First-principles data

Q: What does r²SCAN and r²SCAN+rVV10 give for Sn$_{2}$SeS (Pmc2$_{1}$)?
A: The clamped-ion dielectric permittivity ε(∞) is 13.9, the ionic dielectric constant ε$_{ion}$ is 16.1, the refractive index is 3.72, the n$_{max}$ − n$_{min}$ is 0.252, the reflectance in the transparent region below the gap is 0.332 and the electronic part of the polarisability (α$_{el}$) is 20.1 Å³ per formula unit.